DFT results

1. Co1 O2 Zn1 in Pmn2_1: r2SCAN+U formation energy from the elements -1.47 eV atom⁻¹
2. Cu2Hg2SiSe5 in Cc: r2SCAN+rVV10 V/N 23.5 Å^3/atom
3. beta′-As2Te3: HSE06 computed E_gap 0.69 eV; vs measured: As2Te3 (monoclinic, C2/m): band gap 1.0 eV (0 K)
4. Ge1 Sb2 Se7 in P1: r2SCAN+rVV10 net magnetization 0.00 Bohr magnetons per atom
5. Al2SnAs2 in Amm2: r2SCAN+rVV10 V/N 24.2 Å^3/atom
6. Cu1 F7 O1 Sn1 in P1: r2SCAN+rVV10 net magnetization 0.00 Bohr magnetons per atom
7. Ga3 N5 W1 in Pc: r2SCAN+rVV10 V/N 11.4 Å^3/atom
8. B3 Fe7 (10-10) surface in P6_3mc: PBEsol work function φ 4.48 eV